The (010) facet of InBi (indium bismuthide) (space group Pmmn) (slab thickness = 16.9 Å) was studied in HISS+SOC, where its work function Φ equals 3.94 eV.
Within DFT-LDA, MoNb$_2$(100) surface (space group I4/mmm) (slab thickness = 8.0 Å) (remark: doubtful: it includes the strain energy of another functional's geometry) is found to have a γ$_{surf}$ of 3.15 J/m2.
Within DFT (PBEsol), AlNiGd (space group P$\bar{6}$2m) (remark: without LO-TO splitting) is found to have a highest phonon wavenumber at q = 0 (without LO–TO splitting) of 308 1/cm.
Bi$_2$SSeCl$_2$ (space group Cm) was studied in PET-OMAD-S+D3(BJ) (machine-learned potential), where its V/N equals 26.7 Å3/atom.
Within r²SCAN+rVV10, MnTlCs$_2$Cl$_6$(110) surface (space group Fm$\bar{3}$m) (slab thickness = 14.9 Å) is found to have a net magnetization of 0.40 μB per atom.
A neutral vacancy on the Rh sublattice in Rh$_3$Ru (space group Pm$\bar{3}$m) (supercell of 32 atoms, under rhodium-rich conditions) was studied in MS-PBEl (remark: doubtful: it includes the strain energy of another functional's geometry), where its E$_f$ equals 2.45 eV.
Ag$_5$MgSr(100) surface (space group I$\bar{4}$m2) (slab thickness = 7.2 Å) was studied in HISS (remark: doubtful), where its electronic DOS in a window of about ±0.2 eV centered on the Fermi energy equals 0.303 states/eV per atom.
Within r²SCAN+SOC, a neutral vacancy on the C sublattice in Nb$_2$Ti$_3$CN$_4$ (space group I4mm) (relative to the pure elements, supercell of 50 atoms) (remark: doubtful: it includes the strain energy of another functional's geometry) is found to have an E$_f$ of 0.45 eV.
Within DFT (PBEsol), Cu$_5$CoY$_6$(001) surface (space group Immm) (slab thickness = 21.6 Å) is found to have a γ$_{surf}$ of 1.17 J/m2.
MgPbBaN$_6$Ge$_6$O$_6$ (space group R3) was studied in r2SCAN meta-GGA, where its calculated band gap equals 3.16 eV.
Ag$_2$AsS$_3$(010) surface (space group Imm2) (slab thickness = 5.7 Å) was studied in r2SCAN meta-GGA, where its work function Φ equals 5.48 eV.
Within r²SCAN+rVV10, Cr$_3$W$_2$V (space group P4/mmm) is found to have a calculated band gap of 0.00 eV.
Al$_3$PAs$_2$(010) surface (space group Imm2) (slab thickness = 11.9 Å) was studied in PBE0@PBE, where its electron affinity χ equals 3.76 eV.
SnIn$_2$ZnSr(100) surface (space group I4mm) (slab thickness = 4.7 Å) was studied in HSE12s, where its calculated band gap equals 0.00 eV.
Within BEEF-vdW, Ga$_2$InCa$_5$ (space group Fmmm) is found to have an electronic DOS in a window of about ±0.4 eV centered on the Fermi energy of 0.833 states/eV per atom.
Within MS2, Sb substituting for Te (next to 6 Pb) in PbSnSeTe (space group R-3m) (1 in 8) is found to have a calculated highest occupied to lowest unoccupied eigenvalue gap of 0.000 eV.